When the (001) surface of Sr2(O2)F2 (space group C2/m) (ending in F over Sr) is calculated with r2SCAN, the shift of the outer F atoms toward the vacuum, relative to the slab midplane is -0.03 angstrom.

We ran r2SCAN+U on a (001)-oriented FeNdO₃ perovskite surface (outermost layer 2 O, subsurface O, from the bulk band edges) (remark: 4f levels left out) and found that its VBM depth below vacuum is 5.8 eV.